DFT results

We ran DFT-PBEsol on L12 CuNi3 and found that its mean carrier speed at the Fermi energy is 2.673 10⁵ m/s, its isotropic shear modulus μ (Hill approximation) is 91.22 GPa, its Young's modulus (Voigt–Reuss–Hill average) is 239.2 GPa, its elastic stiffness constant C11 is 280.4 GPa, its elastic stiffness constant C12 is 176.3 GPa and its elastic stiffness constant C44 is 132.8 GPa.

When Li2FeO2 (space group P-3m1) is calculated with DFT-PBEsol, the volumetric mass density is 3.962 g cm⁻³, the mean nearest-neighbour (NN) spacing is 1.938 Å, the a is 3.070 Å, the c-axis lattice parameter is 5.224 Å and the mean bond length between the Fe site and its 6 nearest neighbours is 2.178 Å.

When K5CuSe3 (space group P-62m) (-0.75% biaxial strain in the (0001) plane) is calculated with PET-OMat-S (machine-learned potential), the E(ε) − E(0) is 0.627 meV per atom and the mean biaxial stress (tension positive) is -0.376 GPa.

When GaVGe2 (space group No. 186) is calculated with DFT-r2SCAN, the calculated energy band gap is 0.0 eV.